| formula | symmetry | case | theory | result |
|---|---|---|---|---|
| Al2 As5 B4 P1 | Cm | Sb substitutional on As (site 3 of 5), 1 in 15 | DFT (PBEsol) | ΔE_sub 0.88 eV |
| Re1 Te4 W1 | P-1 | - | rev-vdW-DF2 | computed energy gap 0.00 eV |